DFT results

With GGA-PBEsol, we obtain for Si diffusion along the coincidence interface of Cu(111) with N-terminated WC-type TaN(0001) (matched at 4:3 surface cells, rotated by 30°, TaN strained by -0.6% and -0.6%) (remark: the same calculation in r2SCAN missed its lab check; an idealized interface) an activation energy including any defect formation (along [-101]) of 1.33 eV, an activation energy including any defect formation (along [1-21]) of 1.33 eV, an activation energy in the easiest direction minus the bulk's of -0.54 eV and an activation energy in the easiest direction minus the bulk's, plus the segregation energy of -1.06 eV.
With GGA-PBEsol, we obtain for O diffusion along the coincidence interface of Ir(111) with N-terminated wurtzite AlN(000-1) (matched at 4:3 surface cells, rotated by 30°, AlN strained by 1% and 1%) (remark: the same calculation in r2SCAN missed its lab check; an idealized interface; metastable, as the host can rebuild around the defect) an activation energy including any defect formation (along [-101]) of 0.81 eV, an activation energy including any defect formation (along [1-21]) of 0.81 eV, an activation energy in the easiest direction minus the bulk's of -1.84 eV and an activation energy in the easiest direction minus the bulk's, plus the segregation energy of -4.07 eV.
Calculations on Au self-diffusion in the plane of the Σ9 (114)[1-10] symmetric tilt GB of fcc Au with RPBE (remark: the same calculation in r2SCAN missed its lab check) yield an activation energy including any defect formation (along [1-10]) of 0.44 eV and an activation energy including any defect formation (along [22-1]) of 0.59 eV.
With GGA-PBEsol, we obtain for Mg diffusion along the (11-22)[1-100] symmetric tilt grain boundary in hcp Ru (remark: the same calculation in r2SCAN missed its lab check) an activation energy including any defect formation (along [1-100]) of 4.42 eV, an activation energy including any defect formation (along [11-2-3]) of 3.85 eV, an activation energy in the easiest direction minus the bulk's of -1.31 eV and an activation energy in the easiest direction minus the bulk's, plus the segregation energy of -1.81 eV.